First-principles data

[LDA on r²SCAN+rVV10 geometries] t-ZrO2 (101) slab in vacuum (P42/nmc, 5 cation layers), Miller indices referred to a 3.6 × 3.6 × 5.2 Å cell, under +3% biaxial strain, clean surfaces (remark: not checked against measurements): bulk energy change from the unstrained monoclinic (P21/c) phase to the parent crystal at the slab's strain = 128.2 meV per cation